First-principles data

Task: estimate the r2SCAN result for interstitial H near the interface of nitrided SiO2 on the polar faces of 4H-SiC (3.5 Å into the amorphous SiO2 from interface 1, the Si face, (0001), of 4H-SiC against nitrided SiO2, bonded to 1 C at charge +1, bonded to 1 Si at charge -1) (remark: one site in one model; one charge is only metastable; its depth differs with its charge; the same calculation in HSE06 missed its lab check).
Answer: ε(+1/0) − E<sub>VBM</sub>, 4H-SiC 4.05 eV